| crystal | space group | theory | remark | result |
|---|---|---|---|---|
| trigonal LaMo(PO4)2 | P-3m1 | r2SCAN+U | - | electron band mass 24.00 m_0 |
| tetragonal La14ZnIn | P4/mmm | r2SCAN | - | elastic tensor component C11 54.4 GPa; elastic tensor component C12 3.2 GPa; elastic tensor component C13 20.8 GPa; elastic tensor component C33 47.4 GPa; elastic tensor component C44 23.6 GPa; elastic tensor component C66 12.0 GPa |
| orthorhombic La3ScSb2 | Immm | r2SCAN+rVV10 | - | mean Bader charge on lanthanum atoms 1.01 e; mean Bader charge on scandium atoms 0.86 e; mean Bader charge on antimony atoms -1.95 e |
| monoclinic KSbCl4 | C2/c | r2SCAN+rVV10 shifted to the HSE06 gap | - | direct absorption onset at α = 1 μm⁻¹ 4.01 eV; calculated E_onset − Eg 0.48 eV; direct absorption onset at α = 10 μm⁻¹ 4.15 eV; direct-transition absorption coefficient α(589 nm) 0.00 per μm; limiting efficiency of a 0.5-micrometre-thick solar cell based on the direct absorption spectrum 0.1 % |
| triclinic Mn3(P2O7)2 | P-1 | r2SCAN+U | - | mean atoms-in-molecules (AIM) basin volume for Mn 10.4 Å^3; mean atoms-in-molecules (AIM) basin volume for P 2.8 Å^3; mean atoms-in-molecules (AIM) basin volume for O 15.8 Å^3 |
| tetragonal Zr2Pd2InSb | I-42d | r2SCAN | - | elastic tensor component C11 192 GPa; elastic tensor component C12 92.9 GPa; elastic tensor component C13 93.3 GPa; elastic tensor component C33 187 GPa; elastic tensor component C44 64.6 GPa; elastic tensor component C66 64.4 GPa |
| monoclinic Ni5Si3 | C2/c | r2SCAN | - | real dielectric function ε1(633 nm) -4.9; ε2 at 633 nm 15 |
| monoclinic Ca2Pt2AlSn3 | Cm | r2SCAN | - | perceptual lightness L* 77; a* 2; colour coordinate b* -1; CIELAB chroma 2 |
| monoclinic CsNaNpBr5 | C2/c | r2SCAN+U | - | cell volume per atom 41.6 Å³/atom |
| tetragonal La2MgPd5 | I4mm | r2SCAN | - | cell volume per atom 20.4 Å³/atom |
| orthorhombic GaAlO3 | Pna21 | r2SCAN shifted to the HSE06 gap | - | direct absorption onset at α = 1 μm⁻¹ 5.33 eV; calculated E_onset − Eg 0.05 eV; direct absorption onset at α = 10 μm⁻¹ 6.49 eV; direct-transition absorption coefficient α(589 nm) 0.00 per μm; limiting efficiency of a 0.5-micrometre-thick solar cell based on the direct absorption spectrum 0.0 % |
| Sr5AlI5 | C2/m | r2SCAN+rVV10 | - | nearest-neighbour bond length d(Sr–Al) 3.10 Å; nearest-neighbour bond length d(Sr–I) 3.34 Å |
| RaSrBiAt | R3m | r2SCAN+rVV10 | - | energy separation ΔE to the next valence band 0.00 eV |
| monoclinic Mn5CrO12 | C2/m | r2SCAN+U+rVV10 | - | site-projected magnetic moment of Cr 1.79 μB |
| rhombohedral MgZr3Rh4 | R-3m | r2SCAN | - | cell volume per atom 17.1 Å³/atom |
| monoclinic La3MnGa3 | C2/m | r2SCAN | - | Fermi-level density of states 0.66 per eV per atom |
| YCuSnTe3 | Pnma | r2SCAN+rVV10 | - | density ρ 6.41 g/cm3 |
| tetragonal Sc2MgAg | P4/mmm | r2SCAN | metallic, and in good metals electrons carry most of the heat | K/μ 1.89; vl 5.06 km s⁻¹; transverse acoustic velocity 2.81 km s⁻¹; vm 3.13 km s⁻¹; characteristic Debye temperature Θ 336 K; κL,min 0.77 W/(m·K) |
| tetragonal zinc tetraphosphide | P41212 | r2SCAN | - | m*_DOS (electrons) 2.9 m_0; electron effective density of states (Nc) at 300 K 1.2e+20 cm^-3; energy separation to the next conduction band 0.00 eV; hole eff. mass 1.0 m_0; m*_DOS,h 4.0 m_0; effective valence band density of states (300 K) 2e+20 cm^-3 |
| Na2Cu(OH)4 | Pna21 | r2SCAN+U | - | Js 0.12 T |
| trigonal Hf2NbMn8Al | P3m1 | r2SCAN | - | modulus of rigidity (G) 80.3 GPa; tensile modulus 184 GPa; Poisson ratio 0.15; density ρ 8.49 g/cm3; modulus of hydrostatic compression 87.0 GPa; universal anisotropy factor AU 0.07 |
| monoclinic Ca2Au8Sn | C2/m | r2SCAN | - | absorption cross section per unit volume of a small sphere in water from 400 to 700 nm 21 μm²/μm³; absorption cross section per unit volume of a small sphere in water from 700 to 1350 nm 4.0 μm²/μm³ |
| tetragonal Sc2ZrCu | P4/mmm | r2SCAN | - | interband imaginary permittivity ε″ at 0.5 eV 57; interband imaginary permittivity ε″ at 0.75 eV 44; interband imaginary permittivity ε″ at 1 eV 34; interband imaginary permittivity ε″ at 1.25 eV 29; interband imaginary permittivity ε″ at 1.5 eV 24; interband imaginary permittivity ε″ at 2 eV 16 |
| monoclinic BaNiGa | C2/m | r2SCAN+rVV10 | metallic, and in good metals electrons carry most of the heat | K/μ 2.91; vl 2.31 km s⁻¹; transverse acoustic velocity 1.12 km s⁻¹; vm 1.26 km s⁻¹; characteristic Debye temperature Θ 126 K; κL,min 0.28 W/(m·K) |